At the GGA-PBEsol level, an ultrathin sheet of indium monoselenide (InSe) (uniaxial Δa/a_0 = +2%, with a the shortest lattice vector) shows an IP of 5.39 eV.
According to GGA-PBEsol, SrAl2B2O7 (R32) has a m_e* of 0.54 m0.
According to LDA, ordered GaTe0.375Se0.375S0.25 (Pm) has a mean atomic volume of 24.9 Å³ per atom.
According to vdW-DF2, ordered KCl0.5Br0.5 (R-3m) ((0001) biaxial strain, ε = -3%) (remark: without LO-TO splitting) has a highest-frequency Γ mode without LO–TO splitting of 160 1/cm.
At the r²SCAN level, IrRhPt6 (P-6m2) shows a mean atomic volume of 15.1 Å³ per atom.
At the SCAN level, TaNb2TiO8 (Pm) shows an electronic density of states near the Fermi level (within about 0.4 eV) of 0.482 states/eV per atom.
At the r²SCAN level, LaRbS2 (R-3m) (uniaxial [0001] strain of -0.8%) shows a computed direct gap E_g,dir of 3.139 eV.
According to GGA-PBEsol, Sr3Ge2As4 (P21/c) has a distance from strontium to the closest atom in its first coordination shell of 3.094 Å and a longest Sr bond length in the first coordination shell of 3.657 Å.
According to GGA-PBE, TaNO (C2/m) (+1.6% uniaxial strain along [001]) (remark: doubtful) has a m_e* of 1.12 m0.
According to GGA-PBE, LaYAl2O6 (Imm2) (-1.5% uniaxial strain along [001]) has a computed bandgap of 4.26 eV.
According to GGA-PBE, a sheet of ZrSn3S8 (+0.75% uniaxial strain in its plane, at right angles to a shortest lattice vector) has a transverse in-plane strain ε_trans of -0.159 %.
At the GGA-PBEsol level, Sr2ZrTiO6 (P4/mmm) shows a computed direct gap E_g,dir of 2.370 eV.